At the DFT (r2SCAN) level, orthorhombic Sc3Cu2Ga3 (Cmcm, #63) shows a minimum copper–gallium bond distance d_min of 2.39 Å and a minimum scandium–gallium bond distance d_min of 2.87 Å. According to DFT (r2SCAN), tetragonal Mg2Rh5B3 (P4/mbm, #127) has a minimum rhodium–boron bond distance d_min of 2.16 Å and a minimum magnesium–boron bond distance d_min of 2.51 Å. At the DFT (r2SCAN) level, hexagonal ScMn3B2 (P6/mmm, #191) shows a minimum manganese–boron bond distance d_min of 2.11 Å and a minimum scandium–boron bond distance d_min of 2.96 Å. At the DFT (r2SCAN) level, triclinic Tb2CuGe4O12 (P-1, #2) shows a minimum germanium–oxygen bond distance d_min of 1.73 Å, a minimum copper–oxygen bond distance d_min of 1.95 Å and a minimum terbium–oxygen bond distance d_min of 2.26 Å. According to r2SCAN+rVV10, tetragonal Cs2TaI5Cl (I4mm, #107) has a minimum tantalum–chlorine bond distance d_min of 2.35 Å, a minimum tantalum–iodine bond distance d_min of 2.77 Å and a minimum cesium–iodine bond distance d_min of 3.97 Å. At the DFT (r2SCAN) level, Ti3Zn2In2 (Cmmm) shows a minimum Zn–Zn interatomic distance of 2.45 Å, a minimum zinc–indium bond distance d_min of 2.68 Å, a minimum titanium–zinc bond distance d_min of 2.79 Å and a minimum Ti–Ti interatomic distance of 2.97 Å. At the DFT (r2SCAN) level, rhombohedral Ca2LaAl9 (R-3m, #166) shows a minimum Al–Al interatomic distance of 2.70 Å, a minimum calcium–aluminum bond distance d_min of 3.25 Å and a minimum lanthanum–aluminum bond distance d_min of 3.26 Å. At the DFT (r2SCAN) level, tetragonal LaY2Mg (P4mm, #99) shows a minimum yttrium–magnesium bond distance d_min of 3.30 Å, a minimum lanthanum–magnesium bond distance d_min of 3.47 Å and a minimum Y–Y interatomic distance of 3.59 Å. According to DFT (r2SCAN), tetragonal Ca2Cu3ZnGa4 (P-4m2, #115) has a minimum copper–gallium bond distance d_min of 2.42 Å, a minimum zinc–gallium bond distance d_min of 2.50 Å and a minimum calcium–gallium bond distance d_min of 3.15 Å. At the DFT (r2SCAN) level, tetragonal Sr2Cu4Ga3Al (P-4m2, #115) shows a minimum copper–gallium bond distance d_min of 2.46 Å, a minimum copper–aluminum bond distance d_min of 2.52 Å and a minimum strontium–copper bond distance d_min of 3.28 Å. At the DFT (r2SCAN) level, tetragonal Ba2Pd4Ga3Ge (P-4m2, #115) shows a minimum palladium–gallium bond distance d_min of 2.57 Å, a minimum palladium–germanium bond distance d_min of 2.60 Å and a minimum barium–palladium bond distance d_min of 3.43 Å. At the DFT (r2SCAN) level, monoclinic FeRuRh3 (P21/m, #11) shows a minimum Ru–Ru interatomic distance of 2.61 Å, a minimum iron–ruthenium bond distance d_min of 2.62 Å, a minimum iron–rhodium bond distance d_min of 2.64 Å, a minimum Rh–Rh interatomic distance of 2.64 Å and a minimum ruthenium–rhodium bond distance d_min of 2.64 Å. At the r2SCAN+U level, monoclinic K3NpPu2O9 (Cm, #8) shows a minimum neptunium–oxygen bond distance d_min of 2.05 Å, a minimum plutonium–oxygen bond distance d_min of 2.09 Å and a minimum potassium–oxygen bond distance d_min of 3.01 Å. At the DFT (r2SCAN) level, tetragonal YScPt6 (P4/mmm, #123) shows a minimum Pt–Pt interatomic distance of 2.80 Å, a minimum scandium–platinum bond distance d_min of 2.80 Å and a minimum yttrium–platinum bond distance d_min of 2.86 Å. According to DFT (r2SCAN), ZrTiSe (P4/nmm) has a minimum zirconium–selenium bond distance d_min of 2.73 Å and a minimum titanium–selenium bond distance d_min of 2.75 Å. At the DFT (r2SCAN) level, Y2Mn2C3 (C2/m) shows a minimum manganese–carbon bond distance d_min of 1.87 Å and a minimum yttrium–carbon bond distance d_min of 2.46 Å.